SiGe model cluster SiH2(GeH3)-GeH3 at the second intermediate of its silicon–germanium bond cleavage by HF in aqueous medium, 4 further explicit waters, etchant at 1 mol/L, associative path; at this point: with the bond broken and a new group on the center by B3LYP-D4/C-PCM (remark: a structure keeps a stray imaginary mode) => Si-Ge bond distance (bond to the leaving group) 3.611 angstrom, silicon–fluorine distance in the new bond 1.671 angstrom, bond angle between the newly attached and departing groups 158 deg
second transition state in the aqueous oxidation of the Si-Ge bond of SiH(GeH3)2-GeH3 (a cluster model of SiGe) by H2O2 with F⁻, 3 further explicit waters, etchant at 1 mol/L, its parts already together, multistep oxidation; at this point: Ge-O forms, Si-Ge breaks, O-O breaks and H transfer by B3LYP-D4/C-PCM => Si-Ge bond distance (bond to the leaving group) 2.514 angstrom, magnitude of the imaginary wavenumber 521 cm⁻¹
transition state for hydrolysis of the Si-Ge bond of the SiH2(GeH3)-GeH3 cluster model of SiGe in water, 1 further explicit water, in pure water, direct path with no adduct; at this point: Si-O forms, Si-Ge breaks and H transfer by B3LYP-D4/C-PCM => Si-Ge bond distance (bond to the leaving group) 3.038 angstrom, magnitude of the imaginary wavenumber 122 cm⁻¹, interatomic distance r(Si-O) for the developing bond 1.767 angstrom, bond angle between the attacking and departing groups 78 deg